Within r2SCAN+rVV10, Fr2Cr3Se6 (C2/m) is found to have a heat of formation of -0.98 eV per atom.
Within r2SCAN, Y11Mg9Ni4 (Cmmm) is found to have a heat of formation of -0.20 eV per atom.